DFT results

polar orthorhombic (Pca21) ZrO2 with Ce on 12.5% of the cation sites, with the dopants clustered on neighbouring sites, stress-free, Zr28Ce4O64 cell, single domain, axis 1 the long one and 3 along the polarization as counted from fluorite; HSE06 (remark: not checked against measurements); stiffness coefficient C11: 319 GPa; stiffness coefficient C22: 396 GPa; stiffness coefficient C33: 393 GPa; stiffness coefficient C23: 136 GPa; stiffness coefficient C13: 102 GPa; stiffness coefficient C12: 129 GPa
α-cristobalite SiO2(101) with 4.9 single silanols per nm², C atom (in C4H11N2, which has no bond to the surface; bonded to 3 H and N; one of 2 alike) of reacted N,N'-dimethylacetamidine (turned into C4H11N2 (with H from the slab, with no bond to the surface)), coverage 0.61 per nm²; r²SCAN ΔSCF on r²SCAN+rVV10 geometries (remark: not checked against measurements; other products may be lower); core-level C 1s binding-energy shift (relative to C bonded to 3 H and N in gaseous HMe-amd, 1.45 Å from its heavy neighbour): 0.61 eV; initial-state part of the C 1s shift (relative to C bonded to 3 H and N in gaseous HMe-amd, 1.45 Å from its heavy neighbour): 1.41 eV; final-state (screening) part of the C 1s shift (relative to C bonded to 3 H and N in gaseous HMe-amd, 1.45 Å from its heavy neighbour): -0.80 eV
reaction Mo(EtCp)* + O* → Mo(cyclo[C(CH2CH2)CHCHCHCH])* + OH* on Mo(110); harmonic transition-state theory on RPBE//rev-vdW-DF2; log10 of the forward reaction rate per site in s⁻¹ at unit coverages and 200 °C: -8.4; log10 of the forward reaction rate per site in s⁻¹ at unit coverages and 300 °C: -4.8; log10 of the forward reaction rate per site in s⁻¹ at unit coverages and 400 °C: -2.2; 300 °C reverse rate constant per site at unit coverages, log10(k/s⁻¹): 3.9
amorphous In-Ga-Zn oxide (In:Ga:Zn = 2:1:2), O atom (neighbours Ga at 1.82 Å (which has 4 O), Zn at 2.01 Å (4 O), In at 2.08 Å (4 O); 2.77 Å from the defect) at an O vacancy (charge +2; the missing O was bonded to 1 Ga and 3 Zn; nearest metals Ga at 2.1 Å, Zn at 2.2 Å, Zn at 2.3 Å, Zn at 2.7 Å and Zn at 3.2 Å), 1 eV broadening, energy scale calibrated to ZnO's measured peak; r²SCAN with half a core hole (remark: not checked against measurements; a learned potential made the glass; includes a lasting rearrangement of the glass); oxygen K-edge photoabsorption cross section at peak 1 of 3: 0.89 Mb; σ_abs at O K-edge peak 2 of 3: 0.95 Mb; O K-edge XANES peak cross-section (peak 3 of 3): 0.59 Mb
niobium(III) nitride (P-6m2, No. 187), molybdenum diffusing by the vacancy mechanism, substituting for Nb, as a complex with a vacant Nb site; PBEsol on r²SCAN geometries (remark: not checked against measurements); Eb(solute–vacancy), with Eb > 0 for attraction: 0.10 eV
amorphous 1:3:2 indium-gallium-zinc oxide, Ga atom (bonded to 4 O; 2.98 Å from the defect) at an O vacancy holding two H (charge +2; as one H on metal and a hydroxyl; the missing O was bonded to 2 Ga and 1 Zn; nearest metals Ga at 1.9 Å, Ga at 2.0 Å, Zn at 2.9 Å, Ga at 3.3 Å and Ga at 3.3 Å); r2SCAN (remark: not checked against measurements; a learned potential made the glass; without the cell's charged background, about 0.2 eV higher per unit of positive charge; with the core hole its sign may differ); initial-state Ga 1s core-level shift (CLS) from the mean Ga binding energy in the defect-free film: 0.07 eV; change in the atom's initial-state Ga 1s binding energy on introducing the defect: 0.29 eV
c-indium sesquioxide, Cl_O defect, in the q = +1 charge state; r2SCAN; avg. Bader charge (2 O sites, 3.0 Å from defect center): -1.28 e; avg. Bader charge (2 O sites, 3.1 Å from defect center): -1.28 e; atoms-in-molecules (AIM) charge of one oxygen atom 3.3 Å from the defect's center: -1.28 e; atoms-in-molecules (AIM) charge of one oxygen atom 3.4 Å from the defect's center: -1.29 e; avg. Bader charge (2 O sites, 3.6 Å from defect center): -1.28 e; atoms-in-molecules (AIM) charge of one oxygen atom 4.3 Å from the defect's center: -1.27 e
H2PO4⁻-induced splitting of Si(OH)3-OSiH3 (SiO2 model cluster) at its Si–O bond under aqueous conditions, 3 additional explicit water molecules, 1 M etchant, associative mechanism; r²SCAN-D4/SMD//B3LYP-D4 (remark: this method missed its lab check); Gibbs free energy barrier at 25 °C (largest rise from the reactants or any preceding minimum): 62.1 kJ mol⁻¹; lg(k/s⁻¹) per bond from Eyring theory at 25 °C and c(etchant) = 1 mol/L: 1.9